## NiPSe3 (space group C2/m)
Boltzmann equation in r2SCAN+rVV10 results
share of the lattice thermal conductivity that is tunnelling between modes at 300 K by the Boltzmann equation in r2SCAN: 1.68 %
mean width of the phonons, as a share of their frequency, in r2SCAN with dispersion forces at 300 K: 1.0 %

## L10 MnPd
DFT-PBEsol results
largest spin polarisation along any direction of a current that phonons alone scatter: 0.00 %
size of the mean spin polarisation of a current that phonons alone scatter: 0.00 %
phonon-limited resistivity at 300 K along the best direction: 11.54 μΩ cm

## O₁₁Sc₂Si₄ (space group C2/c)
DFT (r2SCAN) results
energy of formation: -3.26 eV/atom

## Fe3Zn (space group Fm-3m), (311) surface
DFT (r2SCAN) results
surface energy: 2.13 J/m2

## CuLaO₂ (space group P6₃/mmc), temperature: 300
Boltzmann equation in PET-MAD, on a structure that the potential relaxed and DFT didn't results
mean lattice thermal conductivity at 300 K by the Boltzmann equation in a learned potential: 13.78 W/(m K)
lattice thermal conductivity in its best direction at 300 K by the Boltzmann equation in a learned potential: 16.11 W/(m K)
lattice thermal conductivity in its worst direction at 300 K by the Boltzmann equation in a learned potential: 12.61 W/(m K)
ratio of the best direction's lattice thermal conductivity to the worst's at 300 K by the Boltzmann equation in a learned potential: 1.28
mean lattice thermal conductivity with one isotope of each element at 300 K by the Boltzmann equation in a learned potential: 13.85 W/(m K)
mean width of the phonons, as a share of their frequency, at 300 K by the Boltzmann equation in a learned potential: 2.44 %

## YMg9 (space group P-6m2)
DFT (r2SCAN) results
net moment: 0.00 μB/atom

## BiS₄Tl (space group Pcca)
r2SCAN+rVV10 results
energy of formation: -0.30 eV/atom

## tsumoite (BiTe)
r2SCAN's bands fitted to HSE06's (with spin-orbit coupling) results
band gap of the bands used, in HSE06 with spin-orbit coupling, negative for an overlap: -0.05 eV